Calculated properties

r2SCAN+rVV10 predicts that a PdBa₂H₄(1 0 1) slab (P1) (remark: may be polar) has an E_surf of 0.63 J m⁻².

r²SCAN gives the (11-20) surface of Al4RhF15 (R-3) an E_surf of 1.12 J m⁻².

GGA-PBEsol gives a Zr₄ON₃(1 0 0) slab (Pm3̄m) an E_surf of 1.53 J m⁻².

r²SCAN gives a Mn₁₃Ge₂I₂₄(101̄0) slab (P3̄) an E_surf of 0.12 J m⁻².

r²SCAN predicts that the (310) surface of TlBa4In3O10 (Pma2) (remark: may be polar) has an E_surf of 1.04 J m⁻².

r²SCAN gives an OsRe₂Zr₃Si₂B(0 1 1) slab (Amm2) an E_surf of 2.71 J m⁻².

r²SCAN gives a ZnNiAs(2 2 1) slab (P4̄3m) (without spin polarization) an E_surf of 1.02 J m⁻².

r²SCAN gives an Al₂Ni₃Si₃(1 0 1) slab (P4/nmm) (without spin polarization) an E_surf of 1.59 J m⁻².